DFT results

We ran r2SCAN+U on Cu3(PO4)F3 in R3 and found that its zz component of the F electric-field-gradient tensor in its principal axis system is 13.5 ×10²¹ V/m² and its F quadrupolar asymmetry parameter η_Q is 0.34.
When Ca8Bi3Sb3 in C2, No. 5 is calculated with r2SCAN+rVV10, the Ca 3d contribution to N(E_F) in states per eV per Ca atom is 0.29, the Bi 6s contribution to N(E_F) in states per eV per Bi atom is 0.005, the Bi 6p contribution to N(E_F) in states per eV per Bi atom is 1.34, the Sb 5s contribution to N(E_F) in states per eV per Sb atom is 0.006 and the Sb 5p contribution to N(E_F) in states per eV per Sb atom is 0.87.
We ran r2SCAN+rVV10 on Nb3SeCl7 in P3m1, No. 156 and found that its energy above the convex hull is 0.0 meV atom⁻¹, its cohesion energy is 4.54 eV per atom and its crystal density is 3.99 g cm⁻³.
We ran r2SCAN on Mg14ZrMn in Amm2 and found that its Zr 4d contribution to N(E_F) in states per eV per Zr atom is 1.37 and its Mn 3d contribution to N(E_F) in states per eV per Mn atom is 0.47.
When HgThV2O8 in I-4m2 is calculated with r2SCAN, the average electron effective mass is 1.50 m_0.
When Sr2ScAg3Sn4 in P-4m2, No. 115 is calculated with r2SCAN, the Drude plasma frequency is 3.71 eV, the root-mean-square Fermi velocity is 6.24 ×10⁵ m/s, the electrical resistivity times electron MFP is 25.3 ×10⁻¹⁶ Ω m², the min. plasma freq. is 0.98 eV, the maximum plasma frequency is 4.49 eV and the electrical resistivity times electron mean free path (ρ·λ) for transport along the best axis is 17.6 ×10⁻¹⁶ Ω m².
We ran r2SCAN+U on SrMn2O4 in Pbcm, No. 57 and found that its energy above the convex hull is 6 meV atom⁻¹ and its crystal density is 5.19 g cm⁻³.
We ran r2SCAN+U on BaFeF6 in R-3m, No. 166 and found that its absorption cross section per unit volume of a small sphere in water from 400 to 700 nm is 6.3 μm²/μm³ and its absorption cross section per unit volume of a small sphere in water from 700 to 1350 nm is 1.2 μm²/μm³.